Compound & Case & Theory & Remark & E_B(Cu 2p3/2) − E_B(substrate Cu 2p3/2) [eV] \\
\hline
bare Cu2O(111) & surface Cu atom (bonded to 2 H and O, and to C of the adsorbate; 0.6 Å below the adsorbate-free surface's top heavy atom) beside reacted AlMe2(OiPr) (split into C4H10AlO (on Cu and O) and CH3 (on O)), coverage 0.81 per nm² & HSE06 ΔSCF on r²SCAN+rVV10 geometries & its lab check passed, but had no case like this; another termination may be more stable; the surface is metastable, as it has a lower form; includes a rearrangement of the slab; other products may be lower; less sure for a transition metal in a compound & 0.76 \\